Simulation summary

## GaS in R-3m
Pollmann-Büttner model on r2SCAN+rVV10, with the ions' screening results
direct excitonic binding energy corrected for screening by lattice polarization: 0.0364 eV
radius of the direct exciton with lattice screening: 24.2 angstrom